Calculated properties

LAK on r2SCAN geometries predicts that a Zn atom (bonded to 4 O; 3.55 Å from the defect) at interstitial H (charge +1; as a hydroxyl; nearest metals In at 2.6 Å, In at 2.7 Å, Zn at 2.8 Å, Zn at 3.0 Å and In at 3.1 Å) in InGaZnO4 (amorphous, low density, 5.53 g/cm³) (remark: such values missed their lab check; a learned potential made the glass) has a ⁶⁷Zn quadrupole coupling constant (C_Q) of -19.7 MHz.